Mo3CrB4 [Amm2] by DFT-r2SCAN → field gradient Vzz (Cr) -1.26 ×10²¹ V/m², field gradient's asymmetry (Cr) 0.31, quadrupole coupling size (Cr) 4.59 MHz, highest NQR line (Cr) 2.33 MHz
Ca₄GeAs [P4/mmm] by DFT-r2SCAN → interband ε2 (3 eV) 7.5, interband ε2 (5 eV) 7.7
Y₂Pt₆CuB [R3̄m] by DFT-r2SCAN → nearest neighbours (Pt–B) 2.10 Å, nearest neighbours (Pt–Cu) 2.52 Å, nearest neighbours (Y–Pt) 3.00 Å
K₂RhH₂F₈ [P2₁/c] by DFT-r2SCAN → nearest neighbours (H–F) 0.97 Å, nearest neighbours (Rh–F) 1.89 Å, nearest neighbours (K–F) 2.67 Å
Mg₈Pt₂In [C2/m] by DFT-r2SCAN → permittivity at 633 nm (ε1) -20, permittivity at 633 nm (ε2) 20
Rb2V3F8 [C2/m] by r²SCAN+U → energy above hull 73 meV/atom, density 3.54 g/cm³
La3Pt3Ge [C2/m] by DFT-r2SCAN → field gradient Vzz (Ge) 9.66 ×10²¹ V/m², field gradient's asymmetry (Ge) 0.28, quadrupole coupling size (Ge) 45.8 MHz, highest NQR line (Ge) 7.58 MHz
Pt₂ZnIn₂ [P3̄m1] by DFT-r2SCAN (remark: metallic, and in good metals electrons carry most of the heat) → bulk over shear modulus 2.90, longitudinal sound speed 3.99 km/s, transverse sound speed 1.94 km/s, mean sound speed 2.18 km/s, Debye temperature 245 K, minimum lattice thermal conductivity 0.62 W/(m K)
K₂Li₃F₅ [Amm2] by DFT-HSE06 → computed least direct gap 8.62 eV, computed band gap with spin-orbit coupling 8.61 eV
ZnAl₂Te₄ (zinc aluminum telluride) [P4̄2m] by r²SCAN+rVV10 shifted to the HSE06 gap → refractive index at long wavelengths 2.73, electronic permittivity 7.45, refractive index at 589 nm 2.99, birefringence at long wavelengths 0.020, birefringence at 589 nm 0.017, onset of direct absorption at 1 per μm 2.62 eV
Hf₄Fe₃Zn [P4/mmm] by DFT-r2SCAN → states at Fermi level with spin-orbit coupling 0.48 per eV per atom, cohesive energy with spin-orbit coupling 5.09 eV/atom
K₃Yb(PO₄)₂ [C2/m] by DFT-r2SCAN → nearest neighbours (P–O) 1.51 Å, nearest neighbours (Yb–O) 2.20 Å, nearest neighbours (K–O) 2.61 Å